{"compound": "YbPtAs", "space_group": "P-62m", "system": "at 6 GPa", "method": "LAK", "density of states within about 0.2 eV of the Fermi level [states/eV per atom]": 0.308}
{"compound": "orthorhombic HfNb₂P", "space_group": "Cmcm, orthorhombic", "system": "+4.5% biaxial (001) strain at constant perpendicular cell length", "method": "r2SCAN meta-GGA", "density of states within about 0.2 eV of the Fermi level [states/eV per atom]": 0.399, "energy relative to the unstrained cell [meV/atom]": 77.90, "mean in-plane stress, positive in tension [GPa]": 14.66}
{"compound": "orthorhombic Au₂CdGeS₄", "space_group": "Amm2, orthorhombic", "method": "PBEsol+D3(BJ)", "density of states within about 0.2 eV of the Fermi level [states/eV per atom]": 0.207}
{"compound": "Cr3Mo5", "space_group": "Im-3m", "method": "TM", "density of states within about 0.2 eV of the Fermi level [states/eV per atom]": 0.623}
{"compound": "rhombohedral AuO₃Pr", "space_group": "R3̄c, rhombohedral", "method": "SOGGA", "remark": "doubtful: the cell isn't fully relaxed", "density of states within about 0.2 eV of the Fermi level [states/eV per atom]": 1.432, "spin polarisation near the Fermi level [%]": 72.12, "largest spin moment on one atom [μB]": 1.551}
{"compound": "BaBiF6", "space_group": "C2/m", "method": "DFT-LDA", "density of states within about 0.2 eV of the Fermi level [states/eV per atom]": 0.442}
{"compound": "tetragonal Co₂GaU₂", "space_group": "P4/mbm, tetragonal", "method": "DFT-LDA", "remark": "doubtful", "density of states within about 0.2 eV of the Fermi level [states/eV per atom]": 1.549}
{"compound": "AuCu3-type Sn₃Y", "space_group": "Pm3̄m, cubic", "method": "DFT-LDA", "density of states within about 0.2 eV of the Fermi level [states/eV per atom]": 0.555, "mean Fermi velocity [10⁵ m/s]": 7.334}
{"compound": "La2IrRu2Ni", "space_group": "C2/m", "method": "r2SCAN meta-GGA", "density of states within about 0.2 eV of the Fermi level [states/eV per atom]": 0.753}
{"compound": "orthorhombic GeHf₅Sn₂Zr", "space_group": "Amm2, orthorhombic", "system": "uniaxially strained by -1.2% along [010]", "method": "DFT (PBEsol)", "density of states within about 0.2 eV of the Fermi level [states/eV per atom]": 0.366, "energy relative to the unstrained cell [meV/atom]": 1.621, "uniaxial stress, positive in tension [GPa]": -2.038}
{"compound": "B2 AlRh", "space_group": "Pm3̄m, cubic", "system": "biaxially strained by +2% in the (110) plane", "method": "TPSS", "density of states within about 0.2 eV of the Fermi level [states/eV per atom]": 0.332, "mean Fermi velocity [10⁵ m/s]": 5.024, "energy relative to the unstrained cell [meV/atom]": 11.74, "mean in-plane stress, positive in tension [GPa]": 6.733}
{"compound": "B2 InPd", "system": "biaxially strained by -3% in the (111) plane", "method": "GW (G0W0@PBE)", "density of states within about 0.2 eV of the Fermi level [states/eV per atom]": 0.337, "mean Fermi velocity [10⁵ m/s]": 10.58}
{"compound": "cubic Cu₄InZn", "space_group": "F4̄3m, cubic", "method": "vdW-DF-cx", "density of states within about 0.2 eV of the Fermi level [states/eV per atom]": 0.411}
{"compound": "monoclinic AgCuSe₆", "space_group": "C2/m, monoclinic", "system": "+2% biaxial (100) strain at constant perpendicular cell length", "method": "r²SCAN+rVV10", "density of states within about 0.2 eV of the Fermi level [states/eV per atom]": 0.329, "energy relative to the unstrained cell [meV/atom]": 3.804, "mean in-plane stress, positive in tension [GPa]": 1.247}
{"compound": "hexagonal ordered TiP₀.₅Sb₀.₅", "space_group": "P6₃/mmc, hexagonal", "system": "uniaxially strained by +2% along [112̄0]", "method": "optB88-vdW", "density of states within about 0.2 eV of the Fermi level [states/eV per atom]": 0.417, "energy relative to the unstrained cell [meV/atom]": 3.119, "uniaxial stress, positive in tension [GPa]": 2.607}
{"compound": "tetragonal Ag₅Li₃", "space_group": "P4/mmm, tetragonal", "system": "+1% biaxial (110) strain at constant perpendicular cell length", "method": "v2-sregTM", "density of states within about 0.2 eV of the Fermi level [states/eV per atom]": 0.348}